Simulation summary

formula	case	method	remark	result
the product complex of the gas-phase oxygen transfer Ir(CH2CHCH2)(CO)2 + N2O → IrO(CH2CHCH2)(CO)2 + N2	singlet	ωB97M-V//ωB97X-D3(BJ)	not checked against measurements; spin-contaminated	enthalpy change from the free reactants at 298 K 54.9 kJ mol⁻¹
amorphous Si28B6P4O75 (BPSG, 3 B : 2 P : 14 Si)	reaction B-O + H2S → B-SH + H-O of one molecule with one B-O bond, search over bonds of this kind, lowest result	r2SCAN on r2SCAN+rVV10 geometries	barely checked against measurements; the glass is a bond-switching model; probably about 0.2 eV too low, to judge by coupled cluster on molecules; the attacked bond doesn't fully break; a higher saddle may lie on the way	E(TS) − E(free molecule) − E(empty glass) 1.32 eV
HfCpCl adsorbed on Si-terminated HfSi(210) (axes b < c < a)	-	rev-vdW-DF2	-	shortest Hf-Si distance (adsorbate Hf, surface Si) 2.58 Å; nearest-neighbor distance from adsorbate Hf to surface Hf 3.17 Å; shortest C-Hf distance (adsorbate C, surface Hf) 2.80 Å; shortest Cl-Hf distance (adsorbate Cl, surface Hf) 2.61 Å; longest intra-adsorbate Hf-C bond length 2.50 Å; longest carbon-carbon bond length in the adsorbate 1.43 Å
held-flat layered hexagonal AlN with 6.25% O substituting on the anion sublattice and 2.08% charge-compensating vacancies on the cation sublattice	clamped to the wurtzite phase's (0001) plane at -3% biaxial strain, Al47N45O3 cell	r²SCAN	not checked against measurements	a lattice parameter 3.014 Å; cell parameter c 4.610 Å
rhombohedral perovskite lanthanum aluminate	point defect Cu_Al	HSE	this charge state isn't settled	nearest-neighbour Cu–O distance, charge state +2 1.86 Å; Cu dopant offset from the lattice site at q = +2 0.00 Å; nearest-neighbour Cu–O distance, charge state +1 1.85 Å; Cu dopant offset from the lattice site at q = +1 0.00 Å; nearest-neighbour Cu–O distance, charge state 0 1.95 Å; Cu dopant offset from the lattice site at q = 0 0.00 Å
the reaction CCHCHCHC* → CHCHC* + CHC* on Sc/Si-terminated ScSi(010) (axes c < a < b)	-	RPBE//rev-vdW-DF2	not checked against measurements	surface reaction energy ΔE, each adsorbate in its own cell 0.47 eV
reaction in which H3PO4 cleaves the Ti–N bond of TiF3-NH2, a model fragment of an oxidised titanium nitride surface, in an aqueous medium	extra explicit waters: 3, etchant: 1 M, path: new group binds to the metal first	LC-ωPBE-D3(BJ)/SMD//B3LYP-D4	this method missed its lab check; includes the metal's uptake of water; the metal may hold too few waters	product-complex free energy at 25 °C, referenced to the free reactants -136.6 kJ mol⁻¹
SiH3SiH2SiH2 adsorbed on Ni/Si-terminated NiSi(111) precovered with 8.6 CO per nm²	1.16 nm² cell	optB88-vdW//rev-vdW-DF2	the same calculation in rev-vdW-DF2 missed its lab check on clean surfaces; the surface itself rearranges; the layer rearranges into a higher form than its reference, and a lower one may exist	formation energy relative to SiH4(g) and H2(g) -0.47 eV; ΔΔE_ads vs. clean surface (positive = weaker binding) 0.53 eV